Computed values

The reaction O-H* + Hf(NO3)4 → O-Hf(NO3)3* + HNO3 at a full inhibitor layer of (dimethylamino)trimethylsilane (bound by SiMe3(NMe2) + H* → SiC3H9* + C2H7N; 2.8 per nm²) on amorphous SiO2 surface bearing 4.1 OH groups per nm² (at a gas pressure of 10 Pa, in a 1.45 nm² simulation cell) was studied in transition-state theory on r2SCAN+rVV10 (remark: not checked against measurements; one patch of a glass that a learned potential made; the slab has a lower form; with estimated vibrations), where its log10 of the prefactor of the reaction from the adsorbed state in s⁻¹ (250 °C) equals 11.5 and its log10 of the rate constant of the reaction from the adsorbed state in s⁻¹ (250 °C) equals -9.1. The reaction N-[C3H7Cl2Si]* + HfCl4 → N-HfCl3* + [C3H7Cl2Si]Cl at a full inhibitor layer of trichloro(propyl)silane (bound by Si(nPr)Cl3 + H* → SiC3H7Cl2* + HCl; 2.6 per nm²) on a-Si3N4 with an areal density of 4.3 per nm² for NH2 and 4.3 per nm² for NH (at a gas pressure of 10 Pa, in a 1.16 nm² simulation cell) was studied in transition-state theory on r2SCAN+rVV10 (remark: not checked against measurements; a higher saddle may lie on the way; its edge-sharing tetrahedra may be unusually reactive; one patch of a glass that a learned potential made; the slab has a lower form; with estimated vibrations), where its log10 of the prefactor of the reaction from the adsorbed state in s⁻¹ (250 °C) equals 13.1 and its log10 of the rate constant of the reaction from the adsorbed state in s⁻¹ (250 °C) equals -16.2. The reaction Ta(NMe2)5 → Ta(NMe2)4* + NMe2* (Ta(NMe2)5 = pentakis(dimethylamido)tantalum) at a full inhibitor layer of aniline (bound by aniline → C6H6N* + ½ H2; 1.9 per nm²) on clean (0001) facet of Ru (at a gas pressure of 10 Pa, in a 1.57 nm² simulation cell) was studied in transition-state theory on r2SCAN+rVV10 (remark: not checked against measurements; with estimated vibrations), where its log10 of the prefactor of the reaction from the adsorbed state in s⁻¹ (250 °C) equals 9.0 and its log10 of the rate constant of the reaction from the adsorbed state in s⁻¹ (250 °C) equals -8.3. Within transition-state theory on r2SCAN+rVV10, the reaction [C8H20NSi]* + HfCp(NMe2)3 → NMe2* + [C8H20NSi]Hf(C5H5)(NMe2)2* (HfCp(NMe2)3 = (cyclopentadienyl)tris(dimethylamido)hafnium) at a full inhibitor layer of butyl(dimethylamino)dimethylsilane (bound by SiMe2(nBu)(NMe2) → SiC8H20N* + ½ H2; 2.0 per nm²) on clean (110) facet of W (at a gas pressure of 10 Pa, in a 1.48 nm² simulation cell) (remark: not checked against measurements; a structure isn't fully relaxed; from a constrained structure, not a true saddle; with estimated vibrations) is found to have a log10 of the prefactor of the reaction from the adsorbed state in s⁻¹ (250 °C) of 8.2 and a log10 of the rate constant of the reaction from the adsorbed state in s⁻¹ (250 °C) of -33.9.